DFT results

With HSE06 on r²SCAN geometries, we obtain for an O atom (neighbours Zn at 1.92 Å (which has 4 O), In at 2.06 Å (5 O), In at 2.18 Å (6 O); 2.48 Å from the defect) at interstitial H (charge 0; as H on metal; nearest metals Zn at 1.7 Å, Zn at 1.8 Å, In at 2.4 Å, Zn at 2.5 Å and In at 3.2 Å) in amorphous form of InGaZnO$_{4}$ (remark: a learned potential made the glass; this form is never the stable one in HSE06) a ¹⁷O isotropic hyperfine coupling constant of -15.3 MHz, a smallest-magnitude principal component of the oxygen-17 hyperfine interaction of 3.0 MHz, an oxygen-17 principal hyperfine parameter A of intermediate magnitude of 3.6 MHz and a ¹⁷O hyperfine coupling A$_{zz}$ (largest-magnitude principal value) of -52.4 MHz.